At the transition-state theory on rev-vdW-DF2//r²SCAN+rVV10 level, the reaction Mo(NMe2)4 → Mo(NMe2)3* + NMe2* (Mo(NMe2)4 = tetrakis(dimethylamido)molybdenum) at a full inhibitor layer of acetylacetone (enol) (bound by Hacac → C5H7O2* + ½ H2; 3.3 per nm²) on bare Mo(110) (1.54 nm² cell, gas at 10 Pa) (remark: not checked against measurements; from a constrained structure, not a true saddle; the final products' energy is unknown; the inhibitors move aside, over an unknown barrier; with estimated vibrations) shows a log10 of the net rate per site in s⁻¹, ignoring competing reactions (150 °C) of -59.4, a log10 of the net rate per site in s⁻¹, ignoring competing reactions (250 °C) of -49.1 and a log10 of the net rate per site in s⁻¹, ignoring competing reactions (350 °C) of -42.1.

According to transition-state theory on optB88-vdW//r²SCAN+rVV10, the reaction HBpin → B(pin)* + H* (HBpin = pinacolborane) on pristine TiN(100) (surface cell area 1.16 nm², p = 10 Pa) (remark: r2SCAN+rVV10 missed its lab check on sticking probabilities; the product can fall back, so it assumes a further step that takes 1 s; with estimated vibrations) has a log10 of the net rate per site in s⁻¹, ignoring competing reactions (150 °C) of -8.3, a log10 of the net rate per site in s⁻¹, ignoring competing reactions (250 °C) of -6.6, a log10 of the net rate per site in s⁻¹, ignoring competing reactions (350 °C) of -7.0 and a log10 of the net rate per site in s⁻¹, ignoring competing reactions (450 °C) of -7.8.

At the transition-state theory on ωB97M-V//r²SCAN+rVV10 level, the reaction [C5H7O2]* + Mo(MeCp)(CO)2(NO) → [C5H7O2]Mo(MeCp)(CO)(NO)* + CO (Mo(MeCp)(CO)2(NO) = dicarbonyl(methylcyclopentadienyl)(nitrosyl)molybdenum) at a full inhibitor layer of acetylacetone (enol) (bound by Hacac + OH* → C5H7O2* + H2O; 3.6 per nm²), less one molecule per cell, on non-crystalline Al<sub>2</sub>O<sub>3</sub> with 7.2 surface OH groups per square nanometer (surface cell area 1.11 nm², p = 10 Pa) (remark: not checked against measurements; an unconfirmed saddle; one patch of a glass that a learned potential made; the slab has a lower form; with estimated vibrations) shows a log10 of the net rate per site in s⁻¹, ignoring competing reactions (150 °C) of -20.7, a log10 of the net rate per site in s⁻¹, ignoring competing reactions (250 °C) of -17.3 and a log10 of the net rate per site in s⁻¹, ignoring competing reactions (350 °C) of -14.9.

At the transition-state theory on rev-vdW-DF2//r²SCAN+rVV10 level, the reaction AlMe2(OiPr) → AlMe(OiPr)* + Me* (AlMe2(OiPr) = isopropoxodimethylaluminium) on clean Ru(0001) surface (surface cell area 1.01 nm², p = 10 Pa) (remark: this method missed its lab check on sticking probabilities; an upper limit; no saddle was found) shows a log10 of the net rate per site in s⁻¹, ignoring competing reactions (150 °C) of 4.4, a log10 of the net rate per site in s⁻¹, ignoring competing reactions (250 °C) of 4.3, a log10 of the net rate per site in s⁻¹, ignoring competing reactions (350 °C) of 4.3 and a log10 of the net rate per site in s⁻¹, ignoring competing reactions (450 °C) of 3.5.

At the transition-state theory on ωB97M-V//r²SCAN+rVV10 level, the reaction O-H* + HfCp(OMe)3 → O-Hf(C5H5)(OMe)2* + MeOH (HfCp(OMe)3 = (cyclopentadienyl)trimethoxohafnium) on SiOCH, modeled as methylated amorphous SiO<sub>2</sub> with 2.8 Si-CH<sub>3</sub> and 1.4 OH per nm² (surface cell area 1.45 nm², p = 10 Pa) (remark: r2SCAN+rVV10 missed its lab check on sticking probabilities; one patch of a glass that a learned potential made; the slab may have a lower form) shows a log10 of the net rate per site in s⁻¹, ignoring competing reactions (150 °C) of 4.1, a log10 of the net rate per site in s⁻¹, ignoring competing reactions (250 °C) of 3.3, a log10 of the net rate per site in s⁻¹, ignoring competing reactions (350 °C) of 2.1 and a log10 of the net rate per site in s⁻¹, ignoring competing reactions (450 °C) of 1.2.

According to transition-state theory on rev-vdW-DF2//r²SCAN+rVV10, the reaction Ru(tmm)(CO)3 → C7H5O3Ru* + H* (by C-H scission; Ru(tmm)(CO)3 = tricarbonyl(trimethylenemethane)ruthenium) at a full inhibitor layer of pyridine (bound by pyridine → C5H4N* + ½ H2; 4.7 per nm²) on bare W(110) (1.48 nm² cell, gas at 10 Pa) (remark: not checked against measurements; assumes that the H is carried off; from a constrained structure, not a true saddle; the inhibitors move aside, over an unknown barrier; the top may be a constrained point on the way into the layer; with estimated vibrations) has a log10 of the net rate per site in s⁻¹, ignoring competing reactions (150 °C) of -29.8, a log10 of the net rate per site in s⁻¹, ignoring competing reactions (250 °C) of -24.7 and a log10 of the net rate per site in s⁻¹, ignoring competing reactions (350 °C) of -21.3.

According to transition-state theory on r²SCAN+rVV10, the reaction C4H10O3P* + H* → BuPO3H2 at a full inhibitor layer of butylphosphonic acid (bound by BuPO3H2 + OH* → PC4H10O3* + H2O; 3.3 per nm²) on amorphous HfO2 with 6.7 OH per nm² (1.19 nm² cell) (remark: this method missed its lab check on layers' densities and losses; an unconfirmed saddle; one patch of a glass that a learned potential made; other bonds change too; the loss may only thin the layer; with estimated vibrations) has a log10 of the net rate per site in s⁻¹, ignoring competing reactions (150 °C) of -25.6, a log10 of the net rate per site in s⁻¹, ignoring competing reactions (250 °C) of -16.7, a log10 of the net rate per site in s⁻¹, ignoring competing reactions (350 °C) of -10.6 and a log10 of the net rate per site in s⁻¹, ignoring competing reactions (450 °C) of -6.2.

According to transition-state theory on HSE06-D3(BJ)//r²SCAN+rVV10, the reaction Ru(tmm)(CO)3 → RuC7H6O3* (in which the surface's Si-N bond parts; Ru(tmm)(CO)3 = tricarbonyl(trimethylenemethane)ruthenium) on amorphous Si3N4 with 4.3 F and 4.3 NH per nm² (1.16 nm² cell, gas at 10 Pa) (remark: r2SCAN+rVV10 missed its lab check on sticking probabilities; its edge-sharing tetrahedra may be unusually reactive; one patch of a glass that a learned potential made; the product can fall back, so it assumes a further step that takes 1 s; the slab has a lower form; with estimated vibrations) has a log10 of the net rate per site in s⁻¹, ignoring competing reactions (150 °C) of -16.6, a log10 of the net rate per site in s⁻¹, ignoring competing reactions (250 °C) of -13.6, a log10 of the net rate per site in s⁻¹, ignoring competing reactions (350 °C) of -12.2 and a log10 of the net rate per site in s⁻¹, ignoring competing reactions (450 °C) of -12.2.

According to transition-state theory on optB88-vdW//r²SCAN+rVV10, the reaction HfCp(NMe2)3 → C11H22HfN3* + H* (by C-H scission; HfCp(NMe2)3 = (cyclopentadienyl)tris(dimethylamido)hafnium) at a full inhibitor layer of ethanol (bound by EtOH → C2H5O* + ½ H2; 4.7 per nm²) on bare Cu(111) (1.48 nm² cell, gas at 10 Pa) (remark: not checked against measurements; a product has no bond to the surface, and might desorb; assumes that the H is carried off; the inhibitors move aside, over an unknown barrier; with estimated vibrations) has a log10 of the net rate per site in s⁻¹, ignoring competing reactions (150 °C) of -8.2, a log10 of the net rate per site in s⁻¹, ignoring competing reactions (250 °C) of -7.1 and a log10 of the net rate per site in s⁻¹, ignoring competing reactions (350 °C) of -6.4.

At the transition-state theory on HSE06-D3(BJ)//r²SCAN+rVV10 level, the reaction N-H* + SiH3Me → N-SiH2Me* + H2 (SiH3Me = methylsilane) on a-Si<sub>2</sub>N<sub>2</sub>O (NH<sub>2</sub>: 1.7 nm⁻², OH: 3.4 nm⁻², NH: 3.4 nm⁻²) (surface cell area 1.18 nm², p = 10 Pa) (remark: r2SCAN+rVV10 missed its lab check on sticking probabilities; its edge-sharing tetrahedra may be unusually reactive; one patch of a glass that a learned potential made; the slab has a lower form; with estimated vibrations) shows a log10 of the net rate per site in s⁻¹, ignoring competing reactions (150 °C) of -12.7, a log10 of the net rate per site in s⁻¹, ignoring competing reactions (250 °C) of -10.2, a log10 of the net rate per site in s⁻¹, ignoring competing reactions (350 °C) of -8.5 and a log10 of the net rate per site in s⁻¹, ignoring competing reactions (450 °C) of -7.3.

According to transition-state theory on ωB97M-V//r²SCAN+rVV10, the reaction O-H* + SiMe3(NMe2) → O-SiMe3* + HNMe2 (SiMe3(NMe2) = (dimethylamino)trimethylsilane) on amorphous Ta2O5 with 4.7 OH per nm² (1.27 nm² cell, gas at 10 Pa) (remark: r2SCAN+rVV10 missed its lab check on sticking probabilities; a lower path may exist; one patch of a glass that a learned potential made; the slab has a lower form; with estimated vibrations) has a log10 of the net rate per site in s⁻¹, ignoring competing reactions (150 °C) of 4.3, a log10 of the net rate per site in s⁻¹, ignoring competing reactions (250 °C) of 4.2, a log10 of the net rate per site in s⁻¹, ignoring competing reactions (350 °C) of 3.6 and a log10 of the net rate per site in s⁻¹, ignoring competing reactions (450 °C) of 3.1.